Simulation summary

crystal & symmetry & case & theory & remark & result \\
\hline
Ta2FeIr3 & Cmmm & - & PET-OMat-S (machine-learned potential) & - & Hill shear modulus 126.8 GPa; Young's modulus E in the Hill approximation 329.5 GPa; νH 0.299; longitudinal sound velocity vl (polycrystalline) 4.898 km s⁻¹; polycrystalline transverse sound velocity 2.620 km s⁻¹; Debye characteristic temperature from elastic data 354.1 K \\
SbCr2AlO6 & #146 & - & r²SCAN & - & Hill shear modulus 84.10 GPa; Young's modulus E in the Hill approximation 221.3 GPa; single-crystal elastic constant C11 334.8 GPa; single-crystal elastic constant C12 167.7 GPa; single-crystal elastic constant C13 143.6 GPa; single-crystal elastic constant C33 249.0 GPa \\
Mg2ZrCu & #63 & - & SevenNet-l3i5 (machine-learned potential) & - & Hill shear modulus 20.06 GPa; Young's modulus E in the Hill approximation 54.74 GPa; energy relative to the I4/mmm phase 53.24 meV atom⁻¹; νH 0.365; longitudinal sound velocity vl (polycrystalline) 4.631 km s⁻¹; polycrystalline transverse sound velocity 2.138 km s⁻¹ \\
FeTl5Cd & #40 & - & SevenNet-l3i5 (machine-learned potential) & doubtful: it relaxed to a cell whose proportions differ from the given one's by over 8% & Hill shear modulus 3.54 GPa; Young's modulus E in the Hill approximation 10.11 GPa; νH 0.428; longitudinal sound velocity vl (polycrystalline) 1.652 km s⁻¹; polycrystalline transverse sound velocity 0.587 km s⁻¹; Debye characteristic temperature from elastic data 65.83 K \\
ZnGa2SnN4 & #6 & - & PET-MAD-S 1.6 (machine-learned potential) & - & Hill shear modulus 86.27 GPa; Young's modulus E in the Hill approximation 220.3 GPa; νH 0.277; longitudinal sound velocity vl (polycrystalline) 6.641 km s⁻¹; polycrystalline transverse sound velocity 3.689 km s⁻¹; Debye characteristic temperature from elastic data 528.1 K \\
NaBe4Bi3 & #166 & - & SevenNet-l3i5 (machine-learned potential) & doubtful: it relaxed to a cell whose proportions differ from the given one's by over 8% & Hill shear modulus 10.85 GPa; Young's modulus E in the Hill approximation 29.92 GPa; single-crystal elastic constant C11 61.24 GPa; single-crystal elastic constant C12 28.45 GPa; single-crystal elastic constant C13 31.69 GPa; single-crystal elastic constant C33 67.39 GPa \\
ordered Mg0.5Zn0.5SnTe2 & #10 & - & PET-MAD-S 1.6 (machine-learned potential) & - & Hill shear modulus 22.76 GPa; Young's modulus E in the Hill approximation 58.23 GPa; νH 0.280; longitudinal sound velocity vl (polycrystalline) 3.493 km s⁻¹; polycrystalline transverse sound velocity 1.932 km s⁻¹; Debye characteristic temperature from elastic data 209.8 K \\
VCo2Al & P4/mmm & - & MACE-MPA-0 (machine-learned potential) & - & Hill shear modulus 47.93 GPa; Young's modulus E in the Hill approximation 132.2 GPa; single-crystal elastic constant C11 194.2 GPa; single-crystal elastic constant C12 177.4 GPa; single-crystal elastic constant C13 170.3 GPa; single-crystal elastic constant C33 219.8 GPa \\
CaSbAsO6 & #149 & - & r²SCAN & - & Hill shear modulus 64.06 GPa; Young's modulus E in the Hill approximation 163.4 GPa; single-crystal elastic constant C11 293.3 GPa; single-crystal elastic constant C12 127.5 GPa; single-crystal elastic constant C13 58.81 GPa \\
Lu4AsTe3 & #65 & - & PET-OMAD-S (machine-learned potential) & - & Hill shear modulus 18.58 GPa; Young's modulus E in the Hill approximation 50.30 GPa; νH 0.353; longitudinal sound velocity vl (polycrystalline) 2.983 km s⁻¹; polycrystalline transverse sound velocity 1.421 km s⁻¹; Debye characteristic temperature from elastic data 160.4 K \\
MnMoO4 & C2/c & - & rVV10 & not the ground state & Hill shear modulus 30.71 GPa; Young's modulus E in the Hill approximation 78.75 GPa; maximum atom-resolved spin moment 4.089 μB; νH 0.282 \\
Al4P3Bi & #121 & lattice fixed to that of Ga4P3Bi & PET-OMAD-S (machine-learned potential) & - & Hill shear modulus 35.19 GPa; Young's modulus E in the Hill approximation 91.13 GPa; single-crystal elastic constant C11 106.1 GPa; single-crystal elastic constant C12 57.96 GPa; single-crystal elastic constant C13 58.68 GPa; single-crystal elastic constant C33 103.6 GPa \\
Sc5Co4In & P4/mmm & - & PET-OMat-S (machine-learned potential) & - & Hill shear modulus 45.15 GPa; Young's modulus E in the Hill approximation 116.4 GPa; single-crystal elastic constant C11 163.2 GPa; single-crystal elastic constant C12 45.63 GPa; single-crystal elastic constant C13 68.47 GPa; single-crystal elastic constant C33 135.1 GPa \\
TaV3Pt4 & Pmm2 & - & PET-OMat-S (machine-learned potential) & - & Hill shear modulus 56.69 GPa; Young's modulus E in the Hill approximation 156.3 GPa; νH 0.379; longitudinal sound velocity vl (polycrystalline) 4.369 km s⁻¹; polycrystalline transverse sound velocity 1.931 km s⁻¹; Debye characteristic temperature from elastic data 261.9 K \\
Ni3Au2AgIn2 & #38 & - & PET-OMat-S (machine-learned potential) & - & Hill shear modulus 34.95 GPa; Young's modulus E in the Hill approximation 96.08 GPa; νH 0.374; longitudinal sound velocity vl (polycrystalline) 3.849 km s⁻¹; polycrystalline transverse sound velocity 1.725 km s⁻¹; Debye characteristic temperature from elastic data 229.7 K \\
Cd3Hg2ZnTe6 & #156 & - & Stillinger-Weber (force field) & - & Hill shear modulus 18.02 GPa; Young's modulus E in the Hill approximation 47.64 GPa; single-crystal elastic constant C11 72.18 GPa; single-crystal elastic constant C12 33.82 GPa; single-crystal elastic constant C13 29.67 GPa; single-crystal elastic constant C33 70.99 GPa \\